Simulation summary

According to transition-state theory on r2SCAN+rVV10, the reaction Mo(PhEt)2 → C16H19Mo* + H* (by C-H scission, on the surface's metal atoms; Mo(PhEt)2 = bis(ethylbenzene)molybdenum) at a full inhibitor layer of butylphosphonic acid (bound by BuPO3H2 → PC4H10O3* + ½ H2; 5.6 per nm²), less one molecule per cell, on bare TiN(100) (1.78 nm² cell, gas at 10 Pa) (remark: not checked against measurements; from a constrained structure, not a true saddle; with estimated vibrations) has a lg of the reactive collision probability at the surface at 250 °C of -31.1. At the transition-state theory on r2SCAN+rVV10 level, the reaction MoCl5 → MoCl4* + Cl* at a full inhibitor layer of benzotriazole (bound by benzotriazole → C6H5N3*; 2.0 per nm²) on clean (110) facet of Mo (lateral cell area 1.54 nm², under 10 Pa of gas) (remark: not checked against measurements; an upper limit; the inhibitors move aside, over an unknown barrier; with estimated vibrations) shows a lg of the reactive collision probability at the surface at 400 °C of 0.0. At the transition-state theory on rev-vdW-DF2//r2SCAN+rVV10 level, the reaction Mo(C6H6)2 → Mo(C6H6)* + C6H6 at a full inhibitor layer of acetic acid (bound by AcOH + NH2* → C2H3O2* + NH3; 4.3 per nm²) on amorphous Si3N4 with 4.3 NH2 and 4.3 NH per nm² (1.16 nm² cell, gas at 10 Pa) (remark: not checked against measurements; a structure isn't fully relaxed; from a constrained structure, not a true saddle; its edge-sharing tetrahedra may be unusually reactive; one patch of a glass that a learned potential made; the slab has a lower form; the true top may be higher; with estimated vibrations) shows a lg of the reactive collision probability at the surface at 250 °C of -13.8. According to transition-state theory with Eckart tunneling on ωB97M-V//ωB97X-D3(BJ), the exchange reaction TaF<sub>5</sub>(g) + SiCl<sub>4</sub>(g) → TaClF<sub>4</sub>(g) + SiCl<sub>3</sub>F(g) (remark: not checked against measurements) has a log10 of the reaction efficiency k/k<sub>coll</sub> at 100 °C in the high-pressure limit of -12.3, a log10 of the reaction efficiency k/k<sub>coll</sub> at 200 °C in the high-pressure limit of -10.8, a log10 of the reaction efficiency k/k<sub>coll</sub> at 300 °C in the high-pressure limit of -9.8 and a log10 of the reaction efficiency k/k<sub>coll</sub> at 400 °C in the high-pressure limit of -9.0. At the transition-state theory on optB88-vdW//r2SCAN+rVV10 level, the reaction BuSH → SBu* + H* (by S-H scission; BuSH = butanethiol) on bare Ta(110) (1.23 nm² cell, gas at 10 Pa) (remark: r2SCAN+rVV10 missed its lab check on sticking probabilities; an upper limit; no saddle was found) shows a lg of the reactive collision probability at the surface at 250 °C of 0.0. According to transition-state theory with Eckart tunneling on ωB97M-V//ωB97X-D3(BJ), the gas-phase formation of Mo(NH<sub>2</sub>NH)F<sub>5</sub> and HF from MoF<sub>6</sub> and N<sub>2</sub>H<sub>4</sub> by protonolysis (remark: this method missed its lab check on rates) has a log10 of the reaction efficiency k/k<sub>coll</sub> at 100 °C in the high-pressure limit of -9.6, a log10 of the reaction efficiency k/k<sub>coll</sub> at 200 °C in the high-pressure limit of -8.6, a log10 of the reaction efficiency k/k<sub>coll</sub> at 300 °C in the high-pressure limit of -7.9 and a log10 of the reaction efficiency k/k<sub>coll</sub> at 400 °C in the high-pressure limit of -7.4. According to transition-state theory with Eckart tunneling on ωB97M-V//ωB97X-D3(BJ), the oxidative addition reaction PtCl2(CO) + SiH2Cl2 → Pt(SiH2Cl)Cl3(CO) in the gas phase (remark: this method missed its lab check on rates; part of the path wasn't followed, so the barrier may be higher; overstated, as the saddle lies below the reactants; may be far slower at low pressure) has a log10 of the reaction efficiency k/k<sub>coll</sub> at 100 °C in the high-pressure limit of -2.7, a log10 of the reaction efficiency k/k<sub>coll</sub> at 200 °C in the high-pressure limit of -3.4, a log10 of the reaction efficiency k/k<sub>coll</sub> at 300 °C in the high-pressure limit of -3.9 and a log10 of the reaction efficiency k/k<sub>coll</sub> at 400 °C in the high-pressure limit of -4.2. At the transition-state theory on rev-vdW-DF2//r2SCAN+rVV10 level, the reaction MoO2Cl2 → MoO2Cl* + Cl* at a full inhibitor layer of aniline (bound by aniline → C6H6N* + ½ H2; 1.9 per nm²), less one molecule per cell, on clean (0001) facet of Ru (lateral cell area 1.57 nm², under 10 Pa of gas) (remark: not checked against measurements; an upper limit; with estimated vibrations) shows a lg of the reactive collision probability at the surface at 400 °C of 0.0. At the transition-state theory with Eckart tunneling on ωB97M-V//ωB97X-D3(BJ) level, the reaction WF<sub>6</sub>(g) + Si<sub>2</sub>Cl<sub>6</sub>(g) → W(SiCl<sub>3</sub>)F<sub>5</sub>(g) + SiCl<sub>3</sub>F(g) (remark: not checked against measurements) shows a log10 of the reaction efficiency k/k<sub>coll</sub> at 100 °C in the high-pressure limit of -41.5, a log10 of the reaction efficiency k/k<sub>coll</sub> at 200 °C in the high-pressure limit of -34.0, a log10 of the reaction efficiency k/k<sub>coll</sub> at 300 °C in the high-pressure limit of -29.1 and a log10 of the reaction efficiency k/k<sub>coll</sub> at 400 °C in the high-pressure limit of -25.6. At the transition-state theory with Eckart tunneling on ωB97M-V//ωB97X-D3(BJ) level, the gas-phase reaction MoOCl4 + Si(OH)2(OSiH3)2 → MoO(OSi(OH)(OSiH3)2)Cl3 + HCl (second reactant: a molecular model of a geminal silanol; surface modeled: silica) (remark: not checked against measurements) shows a log10 of the reaction efficiency k/k<sub>coll</sub> at 100 °C in the high-pressure limit of -8.0, a log10 of the reaction efficiency k/k<sub>coll</sub> at 200 °C in the high-pressure limit of -7.8, a log10 of the reaction efficiency k/k<sub>coll</sub> at 300 °C in the high-pressure limit of -7.7 and a log10 of the reaction efficiency k/k<sub>coll</sub> at 400 °C in the high-pressure limit of -7.6. According to transition-state theory on optB88-vdW//r2SCAN+rVV10, the reaction O-H* + MoOCl4 → O-MoOCl3* + HCl on hydroxylated m-ZrO<sub>2</sub>(-111), bridging OH coverage 4.5 nm⁻² (lateral cell area 1.33 nm², under 10 Pa of gas) (remark: r2SCAN+rVV10 missed its lab check on sticking probabilities; a lower path may exist) has a lg of the reactive collision probability at the surface at 250 °C of 0.0. At the transition-state theory with Eckart tunneling on ωB97M-V//ωB97X-D3(BJ) (ωB97X-V for some structures) level, the gas-phase reaction Ru(cymene) + Si(OH)4 → RuH(OSi(OH)3)(cymene) (second reactant: a molecular model of a silanol, in a model with no Si-H; surface modeled: silica; cymene: p-cymene) (remark: not checked against measurements; another of the model's groups binds in the highest saddle, which may lie too low; needs a change of spin, so may be far slower; overstated, as the saddle lies below the reactants) shows a base-10 logarithm of the high-pressure-limit probability of reaction per collision on the singlet potential energy surface at 100 °C of -3.5, a base-10 logarithm of the high-pressure-limit probability of reaction per collision on the singlet potential energy surface at 200 °C of -4.4, a base-10 logarithm of the high-pressure-limit probability of reaction per collision on the singlet potential energy surface at 300 °C of -5.0 and a base-10 logarithm of the high-pressure-limit probability of reaction per collision on the singlet potential energy surface at 400 °C of -5.4. According to transition-state theory on r2SCAN+rVV10, the reaction [C2H3O2]* + Mo(C6H6)2 → [C2H3O2]Mo(C6H6)* + C6H6 at a full inhibitor layer of acetic acid (bound by AcOH + OH* → C2H3O2* + H2O; 5.4 per nm²) on a-Al<sub>2</sub>O<sub>3</sub> with an OH site density of 7.2 sites/nm² (lateral cell area 1.11 nm², under 10 Pa of gas) (remark: not checked against measurements; a structure isn't fully relaxed; from a constrained structure, not a true saddle; one patch of a glass that a learned potential made; the reference layer relaxed to a lower form; the slab has a lower form; with estimated vibrations) has a lg of the reactive collision probability at the surface at 250 °C of -14.1. According to transition-state theory with Eckart tunneling on ωB97M-V//ωB97X-D3(BJ), the gas-phase reaction MoCl5 + Si(OH)(OSiH3)3 → Mo(OH)Cl4 + SiCl(OSiH3)3 (second reactant: a molecular model of a lone silanol; surface modeled: silica) (remark: not checked against measurements) has a log10 of the reaction efficiency k/k<sub>coll</sub> at 100 °C in the high-pressure limit of -13.8, a log10 of the reaction efficiency k/k<sub>coll</sub> at 200 °C in the high-pressure limit of -12.7, a log10 of the reaction efficiency k/k<sub>coll</sub> at 300 °C in the high-pressure limit of -11.9 and a log10 of the reaction efficiency k/k<sub>coll</sub> at 400 °C in the high-pressure limit of -11.4. At the transition-state theory on r2SCAN+rVV10 level, the reaction Hf(NO3)4 → HfN4O12* (with its ring open) at a full inhibitor layer of bis(dimethylamino)dimethylsilane (bound by SiMe2(NMe2)2 → SiC4H12N* + C2H6N*; 1.3 per nm²), less one molecule per cell, on bare W(110) (1.48 nm² cell, gas at 10 Pa) (remark: not checked against measurements; an upper limit; with estimated vibrations) shows a lg of the reactive collision probability at the surface at 250 °C of 0.0. According to transition-state theory with Eckart tunneling on ωB97M-V//ωB97X-D3(BJ), the gas-phase reaction Si(CH3)3(OCH3) + cyclo[OSiH2OSiH2OSiH2OSiH2] → Si(CH3)3(OSiH2OSiH2OSiH2OSiH2OCH3) (second reactant: a molecular model of a siloxane ring of four Si; surface modeled: silica) (remark: not checked against measurements) has a log10 of the reaction efficiency k/k<sub>coll</sub> at 100 °C in the high-pressure limit of -22.1, a log10 of the reaction efficiency k/k<sub>coll</sub> at 200 °C in the high-pressure limit of -19.1, a log10 of the reaction efficiency k/k<sub>coll</sub> at 300 °C in the high-pressure limit of -17.1 and a log10 of the reaction efficiency k/k<sub>coll</sub> at 400 °C in the high-pressure limit of -15.7. At the transition-state theory with Eckart tunneling on ωB97M-V//ωB97X-D3(BJ) level, the exchange reaction SiCl<sub>4</sub>(g) + AlH(CH<sub>3</sub>)<sub>2</sub>(g) → SiHCl<sub>3</sub>(g) + Al(CH<sub>3</sub>)<sub>2</sub>Cl(g) (remark: not checked against measurements; overstated, as the saddle lies below the reactants) shows a log10 of the reaction efficiency k/k<sub>coll</sub> at 100 °C in the high-pressure limit of -5.7, a log10 of the reaction efficiency k/k<sub>coll</sub> at 200 °C in the high-pressure limit of -5.6, a log10 of the reaction efficiency k/k<sub>coll</sub> at 300 °C in the high-pressure limit of -5.6 and a log10 of the reaction efficiency k/k<sub>coll</sub> at 400 °C in the high-pressure limit of -5.6. According to transition-state theory with Eckart tunneling on ωB97M-V//ωB97X-D3(BJ), the reaction HfI<sub>4</sub>(g) + Si<sub>2</sub>H<sub>6</sub>(g) → Hf(SiH<sub>3</sub>)I<sub>3</sub>(g) + SiH<sub>3</sub>I(g) (remark: not checked against measurements) has a log10 of the reaction efficiency k/k<sub>coll</sub> at 100 °C in the high-pressure limit of -24.7, a log10 of the reaction efficiency k/k<sub>coll</sub> at 200 °C in the high-pressure limit of -20.5, a log10 of the reaction efficiency k/k<sub>coll</sub> at 300 °C in the high-pressure limit of -17.8 and a log10 of the reaction efficiency k/k<sub>coll</sub> at 400 °C in the high-pressure limit of -15.9. At the transition-state theory with Eckart tunneling on ωB97M-V//ωB97X-D3(BJ) level, the gas-phase reaction CH3CH2OH + Si(OH)3(Si(OH)3) → SiH(OH)3 + Si(OH)3(OCH2CH3) (second reactant: a molecular model of an oxygen vacancy, which is an Si-Si bond; surface modeled: silica) (remark: not checked against measurements) shows a log10 of the reaction efficiency k/k<sub>coll</sub> at 100 °C in the high-pressure limit of -19.6, a log10 of the reaction efficiency k/k<sub>coll</sub> at 200 °C in the high-pressure limit of -16.9, a log10 of the reaction efficiency k/k<sub>coll</sub> at 300 °C in the high-pressure limit of -15.1 and a log10 of the reaction efficiency k/k<sub>coll</sub> at 400 °C in the high-pressure limit of -13.9. According to transition-state theory on ωB97M-V//r2SCAN+rVV10, the reaction [C4H9O3P]H* + MoO2Cl2 → [C4H9O3P]MoO2Cl* + HCl at a full inhibitor layer of butylphosphonic acid (bound by BuPO3H2 + OH* → PC4H10O3* + H2O; 3.4 per nm²), less one molecule per cell, on a-SiO<sub>2</sub> with an OH site density of 4.1 sites/nm² (lateral cell area 1.45 nm², under 10 Pa of gas) (remark: not checked against measurements; one patch of a glass that a learned potential made; the slab has a lower form; with estimated vibrations) has a lg of the reactive collision probability at the surface at 400 °C of -0.2. At the transition-state theory with Eckart tunneling on ωB97M-V//ωB97X-D3(BJ) level, the reaction SiH<sub>2</sub>Cl<sub>2</sub>(g) + Si<sub>2</sub>Cl<sub>6</sub>(g) → SiH<sub>2</sub>ClSiCl<sub>3</sub>(g) + SiCl<sub>4</sub>(g) (remark: not checked against measurements) shows a log10 of the reaction efficiency k/k<sub>coll</sub> at 100 °C in the high-pressure limit of -42.2, a log10 of the reaction efficiency k/k<sub>coll</sub> at 200 °C in the high-pressure limit of -34.5, a log10 of the reaction efficiency k/k<sub>coll</sub> at 300 °C in the high-pressure limit of -29.5 and a log10 of the reaction efficiency k/k<sub>coll</sub> at 400 °C in the high-pressure limit of -25.9. According to transition-state theory on r2SCAN+rVV10, the reaction MoCl5 → MoCl4* + Cl* at a full inhibitor layer of (dimethylamino)trimethylsilane (bound by SiMe3(NMe2) → SiC5H14N* + ½ H2; 0.9 per nm²) on bare NiSi(010) surface, indexed in Pnma with b as the shortest axis (lateral cell area 1.13 nm², under 10 Pa of gas) (remark: not checked against measurements; an unconfirmed saddle; the slab has a lower form; with estimated vibrations) has a lg of the reactive collision probability at the surface at 400 °C of 0.0. At the transition-state theory on optB88-vdW//r2SCAN+rVV10 level, the reaction C3H9Si* + H2 → C3H10Si + H* at a full inhibitor layer of (dimethylamino)trimethylsilane (bound by SiMe3(NMe2) → SiC3H9* + C2H6N*; 1.3 per nm²) on bare C54-TiSi2(001) (1.57 nm² cell, gas at 10 Pa) (remark: r2SCAN+rVV10 missed its lab check on layers' densities and losses; a higher saddle may lie on the way; the slab has a lower form) shows a lg of the reactive collision probability at the surface at 250 °C of -5.9. At the transition-state theory with Eckart tunneling on ωB97M-V//ωB97X-D3(BJ) level, the gas-phase abstraction Ir(acac)(cod) + H → Ir(CH3C(O)CHC(CH2)O)(cod) + H2 (acac: acetylacetonate, cod: 1,5-cyclooctadiene) (remark: not checked against measurements) shows a log10 of the reaction efficiency k/k<sub>coll</sub> at 100 °C in the high-pressure limit of -6.1, a log10 of the reaction efficiency k/k<sub>coll</sub> at 200 °C in the high-pressure limit of -5.4, a log10 of the reaction efficiency k/k<sub>coll</sub> at 300 °C in the high-pressure limit of -4.8 and a log10 of the reaction efficiency k/k<sub>coll</sub> at 400 °C in the high-pressure limit of -4.4.